Computed values

Formula & Space group & System & Functional & Remark & Result & experiment \\
\hline
ScCsSeTe & R3m, rhombohedral & at the lattice parameters of CsYSeTe & DFT-PBEsol & - & calculated smallest direct gap 1.396 eV & - \\
Ba2InGaO5 & Ima2 & - & rMS-RPBEl & - & volume per atom 16.2 Å3/atom & - \\
YLiF4 & P4/mmm, tetragonal & - & TPSS & - & calculated band gap E_g 7.52 eV & YLiF4 (scheelite, I41/a): band gap 10.0 eV \\
SnPb5S6 & P-31m & - & PET-OMat-S (machine-learned potential) & without LO-TO splitting & ω_max(Γ) 233 cm^-1 & - \\
CaO2 & Immm, orthorhombic & - & HISS & - & min. optical phonon freq. at Γ (imag. as negative) 244.6 cm^-1 & - \\
PtV4 & R-3m, rhombohedral & - & PET-MAD-S 1.6 (machine-learned potential) & without LO-TO splitting & ω_max(Γ) 304 cm^-1 & - \\
YGaAl2N4 & Pmm2 & +2.4% uniaxial strain along [010] & DD-r2SCANH & - & calculated band gap E_g 3.68 eV & - \\
ordered In0.8Ga0.2P0.8As0.2 & I-4m2, tetragonal & at 1 GPa & GFN1-xTB (tight binding) & - & min. optical phonon freq. at Γ (imag. as negative) 24.90 cm^-1 & - \\